[scalar-relativistic LDA] neutral Li atom interacting with a neutral Se atom in vacuum, lowest electronic state found, classical scattering by the repulsive part of the potential, by centre-of-mass energy (remark: not checked against measurements): cross section for momentum transfer at an energy of 100 eV = 1.73 Å², cross section for momentum transfer at an energy of 300 eV = 0.895 Å², cross section for momentum transfer at an energy of 1000 eV = 0.358 Å², cross section for momentum transfer at an energy of 3000 eV = 0.134 Å²
[r2SCAN+rVV10] Si-doped polar orthorhombic (Pca2_1) ZrO2 with Si on 6.25% of the cation sites and uncompensated vacancies on 1.56% of the O sites, stress-free, one quasi-random Zr30Si2O63 cell, lowest unconstrained path found for polarization reversal in 32 formula units (remark: the saddle is unconfirmed): volume per cation at the transition state = 34.30 Å^3, calculated bandgap energy (at the transition state) = 1.40 eV
[r2SCAN+rVV10 with HSE06 band edges] zinc telluride (F-43m), N interstitial (remark: a lower state may be missing; such peaks were too low in GaN): peak photon energy emitted if electron capture by the 0 charge state is radiative = 1.00 eV
[harmonic transition-state theory on r2SCAN+rVV10//rev-vdW-DF2] step in which adsorbed Al(CH3)2Cl and adsorbed TiBr4 react to give adsorbed Al(CH3)2BrCl and adsorbed TiBr3 on Al-terminated Al3Ti(110) (remark: the same calculation in rev-vdW-DF2 missed its lab check on barriers; may include the slab's own magnetism; the program warned about an electronic state; only an estimate, as no saddle converged): lg(k_rev/s⁻¹) at 300 °C, site-normalised, unit coverages = 7.8
[rev-vdW-DF2] α-In2Se3/α-In2Se3 bilayer (top layer fourfold side up, bottom layer fourfold side down) undergoing interlayer translation from AbBcA BaCcB to AbBcA CbAaC, at -2% biaxial strain, sites lettered from the bottom, anions in capitals (remark: not checked against measurements): monolayer (1L) 2D stiffness C11 = 74.1 N/m, monolayer (1L) 2D stiffness C12 = 32.2 N/m
[ωB97M-V//r2SCAN+rVV10] (01-12) GaF3 with one additional GaF3 unit, reaction Ga(CH3)2* + F* → GaF(CH3)2(g) at the added Ga atom (originally bonded to 6 F), 2.01 nm² cell (remark: not checked against measurements; a state may be metastable): energy required for desorption of the etch product = 2.65 eV
[ωB97M-V/SMD//B3LYP-D4] second transition structure along the aqueous pathway for H3PO4-facilitated Si–N scission by water in silicon nitride modeled as a Si(NH2)(OH)2-N(SiH3)2 cluster, 3 further explicit waters, etchant at 1 mol/L, associative path; at this point: H transfer: Si(central)–N(leaving) Wiberg index = 0.68, intrinsic atomic orbital partial charge on the central silicon atom = 1.80 e, intrinsic atomic orbital (IAO) charge of the departing nitrogen = -1.34 e
[r2SCAN meta-GGA] amorphous In-Ga-Zn-O (In:Ga:Zn = 1:2:1), Ga atom (bonded to 5 O; to 4 O without the defect; 3.94 Å from the defect) at an O vacancy (charge +2; the missing O was bonded to 1 In and 2 Ga; nearest metals In at 1.8 Å, Ga at 2.1 Å, Ga at 2.9 Å, Zn at 3.2 Å and Ga at 3.3 Å) (remark: not checked against measurements; a learned potential made the glass; without the cell's charged background, about 0.2 eV higher per unit of positive charge; with the core hole its sign may differ): initial-state chemical shift of the Ga 1s binding energy from its mean in the defect-free film = -0.03 eV, initial-state Ga 1s core-level binding energy shift relative to the same atom in the defect-free structure = 0.13 eV